[r2SCAN+rVV10 and r2SCAN] Ge(BF4)2 (C2) (remark: signs depend on the cell's orientation): piezoelectric strain coefficient (d34) = 36.9 pC/N, piezoelectric strain coefficient (d36) = -4.8 pC/N
[r2SCAN meta-GGA] ferroelectric monobasic potassium phosphate (remark: signs depend on the cell's orientation): piezoelectric strain coefficient (d15) = -0.1 pC/N, piezoelectric strain coefficient (d24) = 0.5 pC/N, piezoelectric strain coefficient (d31) = -1.7 pC/N, piezoelectric strain coefficient (d32) = -1.6 pC/N, piezoelectric strain coefficient (d33) = 2.1 pC/N
[r2SCAN meta-GGA] Sr3GeO5 (P-43m) (remark: signs depend on the cell's orientation): piezoelectric strain coefficient (d14) = 15.2 pC/N
[r2SCAN meta-GGA] SrAl4O7 (Pmn21) (remark: signs depend on the cell's orientation): piezoelectric strain coefficient (d15) = 6.6 pC/N, piezoelectric strain coefficient (d24) = 26.1 pC/N, piezoelectric strain coefficient (d31) = -1.2 pC/N, piezoelectric strain coefficient (d32) = -1.7 pC/N, piezoelectric strain coefficient (d33) = 17.9 pC/N
[r2SCAN+rVV10 and r2SCAN] Cu3TaTe3S (R3m) (remark: signs depend on the cell's orientation): piezoelectric strain coefficient (d15) = 3.5 pC/N, piezoelectric strain coefficient (d22) = 0.9 pC/N, piezoelectric strain coefficient (d31) = 0.9 pC/N, piezoelectric strain coefficient (d33) = -3.6 pC/N
[r2SCAN+rVV10 and r2SCAN] ordered Cd0.5Zn0.5Se (R3m) (remark: signs depend on the cell's orientation): piezoelectric strain coefficient (d15) = -4.8 pC/N, piezoelectric strain coefficient (d22) = -1.2 pC/N, piezoelectric strain coefficient (d31) = -1.4 pC/N, piezoelectric strain coefficient (d33) = 2.3 pC/N
[r2SCAN+rVV10 and r2SCAN] MoTeSe (R3m) (remark: signs depend on the cell's orientation): piezoelectric strain coefficient (d15) = -3.4 pC/N, piezoelectric strain coefficient (d22) = -5.2 pC/N, piezoelectric strain coefficient (d31) = 0.2 pC/N, piezoelectric strain coefficient (d33) = -5.6 pC/N
[r2SCAN meta-GGA] GaZrSbO6 (P42nm) (remark: signs depend on the cell's orientation): piezoelectric strain coefficient (d15) = -4.1 pC/N, piezoelectric strain coefficient (d31) = -1.0 pC/N, piezoelectric strain coefficient (d33) = 1.0 pC/N
[r2SCAN+U and HSE06] MgMn2SnO6 (R3) (remark: signs depend on the cell's orientation): piezoelectric strain coefficient (d11) = 3.1 pC/N, piezoelectric strain coefficient (d14) = -4.0 pC/N, piezoelectric strain coefficient (d15) = 3.2 pC/N, piezoelectric strain coefficient (d22) = 0.1 pC/N, piezoelectric strain coefficient (d31) = -0.1 pC/N, piezoelectric strain coefficient (d33) = 1.7 pC/N
[r2SCAN+rVV10 and PBEsol+U] MnAl2Te4 (I-42m) (remark: signs depend on the cell's orientation): piezoelectric strain coefficient (d14) = -2.6 pC/N, piezoelectric strain coefficient (d36) = -0.5 pC/N
[r2SCAN meta-GGA] Ag2HgSiS4 (I-42m) (remark: signs depend on the cell's orientation): piezoelectric strain coefficient (d14) = -22.1 pC/N, piezoelectric strain coefficient (d36) = -4.5 pC/N
[r2SCAN meta-GGA] CuAu-ordered GaAs0.5P0.5 (remark: signs depend on the cell's orientation): piezoelectric strain coefficient (d15) = -3.0 pC/N, piezoelectric strain coefficient (d31) = -1.4 pC/N
[r2SCAN meta-GGA] quartz-type BAsO4 (P3121) (remark: signs depend on the cell's orientation): piezoelectric strain coefficient (d11) = 1.9 pC/N, piezoelectric strain coefficient (d14) = 1.3 pC/N
[r2SCAN meta-GGA] BaGaAlO4 (C2) (remark: signs depend on the cell's orientation): piezoelectric strain coefficient (d34) = 2.6 pC/N, piezoelectric strain coefficient (d36) = 5.4 pC/N
[r2SCAN+rVV10 and r2SCAN] Ba4SbPO (I4mm) (remark: signs depend on the cell's orientation): piezoelectric strain coefficient (d15) = -0.5 pC/N, piezoelectric strain coefficient (d31) = -2.1 pC/N, piezoelectric strain coefficient (d33) = 6.0 pC/N
[r2SCAN and HSE06] Li3Nb4O12 (P1) (remark: signs depend on the cell's orientation): piezoelectric strain coefficient (d21) = -24.8 pC/N, piezoelectric strain coefficient (d22) = 31.9 pC/N, piezoelectric strain coefficient (d23) = 1.2 pC/N, piezoelectric strain coefficient (d24) = -75.8 pC/N, piezoelectric strain coefficient (d25) = -6.1 pC/N, piezoelectric strain coefficient (d26) = -25.9 pC/N
[r2SCAN+U and HSE06] Al2VO(BO3)2 (R32) (remark: signs depend on the cell's orientation): piezoelectric strain coefficient (d11) = -1.2 pC/N, piezoelectric strain coefficient (d14) = 0.6 pC/N
[r2SCAN meta-GGA] Ca2LaNbO6 (R3) (remark: signs depend on the cell's orientation): piezoelectric strain coefficient (d11) = 0.1 pC/N, piezoelectric strain coefficient (d14) = 6.9 pC/N, piezoelectric strain coefficient (d15) = 20.5 pC/N, piezoelectric strain coefficient (d22) = 3.7 pC/N, piezoelectric strain coefficient (d31) = -1.3 pC/N, piezoelectric strain coefficient (d33) = 7.6 pC/N
[r2SCAN+U and HSE06] Na2MnSiO4 (sodium manganese orthosilicate) (Pc) (remark: signs depend on the cell's orientation): piezoelectric strain coefficient (d31) = -0.2 pC/N, piezoelectric strain coefficient (d32) = 0.0 pC/N, piezoelectric strain coefficient (d33) = 0.1 pC/N, piezoelectric strain coefficient (d35) = 7.6 pC/N
[r2SCAN meta-GGA] Zn8Se7S (F-43m) (remark: signs depend on the cell's orientation): piezoelectric strain coefficient (d14) = -0.3 pC/N
[r2SCAN+U and HSE06] NiFeV4O12 (C2) (remark: signs depend on the cell's orientation): piezoelectric strain coefficient (d14) = 0.2 pC/N, piezoelectric strain coefficient (d16) = 1.9 pC/N, piezoelectric strain coefficient (d21) = 0.1 pC/N, piezoelectric strain coefficient (d22) = 0.7 pC/N, piezoelectric strain coefficient (d23) = -0.3 pC/N, piezoelectric strain coefficient (d25) = 1.8 pC/N
[r2SCAN meta-GGA] BiCuMo2O8 (P1) (remark: signs depend on the cell's orientation): piezoelectric strain coefficient (d21) = 0.1 pC/N, piezoelectric strain coefficient (d22) = 2.6 pC/N, piezoelectric strain coefficient (d23) = -9.4 pC/N, piezoelectric strain coefficient (d24) = -5.4 pC/N, piezoelectric strain coefficient (d25) = -8.8 pC/N, piezoelectric strain coefficient (d26) = -7.3 pC/N
[r2SCAN meta-GGA] Sr4LaO(BO3)3 (Cm) (remark: signs depend on the cell's orientation): piezoelectric strain coefficient (d11) = 0.3 pC/N, piezoelectric strain coefficient (d12) = 3.6 pC/N, piezoelectric strain coefficient (d13) = -3.3 pC/N, piezoelectric strain coefficient (d15) = 6.8 pC/N, piezoelectric strain coefficient (d24) = 11.0 pC/N, piezoelectric strain coefficient (d26) = 8.7 pC/N
[r2SCAN+U and HSE06] MnInTaO6 (P42nm) (remark: signs depend on the cell's orientation): piezoelectric strain coefficient (d15) = -3.4 pC/N, piezoelectric strain coefficient (d31) = -0.9 pC/N, piezoelectric strain coefficient (d33) = 0.5 pC/N